Simulation summary

Within r²SCAN on r²SCAN+rVV10 geometries, a Cl atom (in Cl3Ti; bonded to Ti, and to Al of the surface; Cl-Ti 2.49 Å, Cl-surface Al 2.27 Å) of the adsorbed product of the step TiCl4 → TiCl3* + Cl* on bare, unpassivated (101̄0) AlN (coverage 1.08 per nm²) (remark: the product may have lower forms) is found to have a Bader charge of Cl (ground state) of -0.77 e, a Bader charge of Cl (with the core hole, counting its charge) of -0.05 e and an adsorbate's gain of Bader electrons with the core hole (which overstates the charge transfer) of 0.21.
A Cl atom (bonded to 2 Ga of the surface) of reacted Cl2 (split into Cl (on O) and Cl (on Ga)) on bare β-Ga2O3(010) (coverage 0.73 per nm²) was studied in r²SCAN on r²SCAN+rVV10 geometries (remark: the surface is metastable, as it has a lower form; other products may be lower), where its Bader charge of Cl (ground state) equals -0.55 e, its Bader charge of Cl (with the core hole, counting its charge) equals 0.10 e and its adsorbate's gain of Bader electrons with the core hole (which overstates the charge transfer) equals 0.33.